Simulation summary

crystal, space group, functional, result, measured
AgAuS, Cmcm, r2SCAN+rVV10, density ρ 9.23 g cm⁻³; energy relative to competing phases 9 meV/atom; cohesive energy Ec 3.45 eV per atom, AgAuS (petrovskaite): density 9.44 g/cm³ (X-ray density)
Cu2S4TiZn, "I-4, #82", r2SCAN meta-GGA, density ρ 4.06 g cm⁻³; energy relative to competing phases 36 meV/atom; cohesive energy Ec 4.12 eV per atom, -
O5Sb2Tc, "C2/m, #12", r2SCAN meta-GGA, density ρ 5.40 g cm⁻³; energy relative to competing phases 114 meV/atom; cohesive energy Ec 4.58 eV per atom, -
Cl6Cs2LiV, "P-3m1, #164", r2SCAN+U+rVV10, density ρ 3.37 g cm⁻³; energy relative to competing phases -41 meV/atom, -
BMoNi, "Pnma, #62", r2SCAN meta-GGA, density ρ 8.98 g cm⁻³; energy relative to competing phases 15 meV/atom; cohesive energy Ec 5.90 eV per atom; N(EF) 0.59 per eV per atom, -
CaCu2O2, "I41/amd, #141", r2SCAN meta-GGA, density ρ 5.07 g cm⁻³; cohesive energy Ec 4.65 eV per atom, -
MgThO3, Pnma, DFT (PBE), density ρ 8.02 g cm⁻³; energy relative to competing phases 128 meV/atom; cohesive energy Ec 6.70 eV per atom, -
DyPtSn, "P-62m, #189", DFT (PBE), density ρ 12.02 g cm⁻³; energy relative to competing phases -131 meV/atom; N(EF) 0.33 per eV per atom, -
brownmillerite Ca2Cr2O5, -, r2SCAN meta-GGA, density ρ 4.00 g cm⁻³; cohesive energy Ec 5.51 eV per atom, -
CClY, "C2/m, #12", r2SCAN+rVV10, density ρ 3.82 g cm⁻³; energy relative to competing phases 17 meV/atom; cohesive energy Ec 6.00 eV per atom; N(EF) 0.24 per eV per atom, -
B2 InRh, -, DFT (PBE), density ρ 10.66 g cm⁻³; energy relative to competing phases -120 meV/atom; cohesive energy Ec 4.41 eV per atom; N(EF) 0.73 per eV per atom, -
AlCoFeIr, "P4mm, #99", r2SCAN meta-GGA, density ρ 11.08 g cm⁻³; energy relative to competing phases 44 meV/atom; cohesive energy Ec 5.61 eV per atom; N(EF) 0.23 per eV per atom, -
NaPdTl, "Fmmm, #69", r2SCAN meta-GGA, density ρ 8.50 g cm⁻³; energy relative to competing phases -61 meV/atom; N(EF) 0.26 per eV per atom, -
NaSbSe2, "C2/c, #15", r2SCAN+rVV10, density ρ 4.76 g cm⁻³; cohesive energy Ec 3.08 eV per atom, "NaSbSe2 (β, NaCl type, high-temperature modification, Fm-3m): density 4.73 g/cm³ (X-ray density)"
As2Hf3TaTe3, "R3m, #160", r2SCAN+rVV10, density ρ 9.79 g cm⁻³; cohesive energy Ec 5.48 eV per atom; N(EF) 0.34 per eV per atom, -
Cl6MnNiRb2, "P4/mmm, #123", r2SCAN+U, density ρ 3.38 g cm⁻³; energy relative to competing phases 24 meV/atom, -
Cl4P, "P1, #1", r2SCAN+D4, density ρ 1.95 g cm⁻³, -
AlB2-type B2Zr, -, DFT (PBE), density ρ 6.07 g cm⁻³; energy relative to competing phases -353 meV/atom; cohesive energy Ec 7.25 eV per atom; N(EF) 0.10 per eV per atom, "density 6.08 g/cm³, cohesive energy 484.15 kcal/mol (derived from the formation enthalpy)"
LuO3Pr, "Cmcm, #63", r2SCAN meta-GGA, density ρ 8.58 g cm⁻³; energy relative to competing phases 50 meV/atom, -
AlTa2V3, "P63/mmc, #194", r2SCAN meta-GGA, density ρ 9.98 g cm⁻³; cohesive energy Ec 5.77 eV per atom; N(EF) 1.06 per eV per atom, -
NbO6Re, "C2/m, #12", r2SCAN meta-GGA, density ρ 4.79 g cm⁻³; energy relative to competing phases 29 meV/atom; cohesive energy Ec 6.03 eV per atom, -
O4RuV, "I41md, #109", r2SCAN meta-GGA, density ρ 5.93 g cm⁻³; energy relative to competing phases 18 meV/atom; cohesive energy Ec 5.62 eV per atom; N(EF) 0.38 per eV per atom, -
fcc Th, -, r2SCAN meta-GGA, density ρ 12.04 g cm⁻³; energy relative to competing phases -3 meV/atom; cohesive energy Ec 5.94 eV per atom; N(EF) 1.16 per eV per atom, "density 11.72 g/cm³ (ccp), cohesive energy 5.926 eV per atom (0 K)"
Ba2Nb2O8Sr, "P21/c, #14", r2SCAN meta-GGA, density ρ 5.12 g cm⁻³; energy relative to competing phases 64 meV/atom; cohesive energy Ec 6.33 eV per atom, -
ZnIn4P4S, R3m, r2SCAN+rVV10, density ρ 4.63 g cm⁻³; energy relative to competing phases 38 meV/atom; cohesive energy Ec 3.39 eV per atom, -
BaSi3P2S4, P1, r2SCAN+rVV10, density ρ 3.09 g cm⁻³; energy relative to competing phases 82 meV/atom; cohesive energy Ec 4.50 eV per atom, -
CsNi3S2Se2, "P-3m1, #164", DFT (PBE), density ρ 4.26 g cm⁻³; energy relative to competing phases 11 meV/atom; cohesive energy Ec 3.85 eV per atom; N(EF) 0.96 per eV per atom, -
Au2BiSn, "P-6m2, #187", r2SCAN meta-GGA, density ρ 12.22 g cm⁻³; cohesive energy Ec 3.15 eV per atom; N(EF) 0.41 per eV per atom, -
As2CaNi2, "I4/mmm, #139", r2SCAN+rVV10, density ρ 6.33 g cm⁻³; energy relative to competing phases -24 meV/atom; cohesive energy Ec 4.37 eV per atom; N(EF) 0.45 per eV per atom, -
C6Na2O, "P-3m1, #164", r2SCAN+rVV10, density ρ 2.06 g cm⁻³; cohesive energy Ec 6.03 eV per atom; N(EF) 0.166 per eV per atom, -
MnP-type FeS, Pnma, r2SCAN+rVV10, density ρ 5.05 g cm⁻³; energy relative to competing phases 29 meV/atom; cohesive energy Ec 4.50 eV per atom; N(EF) 0.17 per eV per atom, "FeS (NiAs type, P63/mmc): cohesive energy 4.14 eV per atom; FeS (troilite, hexagonal, P-62c): density 4.67 g/cm³"
H6Na2Si, "Fm-3m, #225", r2SCAN meta-GGA, density ρ 1.51 g cm⁻³; energy relative to competing phases -7 meV/atom; cohesive energy Ec 2.45 eV per atom, -